First-principles data

Task: estimate the r2SCAN+rVV10 result for the reaction Ta(NMe2)5 → Ta(NMe2)4* + NMe2* (dissociative adsorption) on adsorbate-free α-quartz SiO₂(0001) slab capped by siloxane linkages (A_cell = 1.44 nm²).
Answer: saddle-point distance R(Ta···O) of the bond formed in the reaction 2.13 Å, saddle-point distance R(N···Si) of the bond formed in the reaction 1.71 Å, TS bond length of the scissile Ta-N bond 4.02 Å and TS bond length of the scissile O-Si bond 2.33 Å